Calculated properties

formula  space group  functional  formation energy [eV per atom]
hexagonal AcAl3  No. 194  r2SCAN  -0.41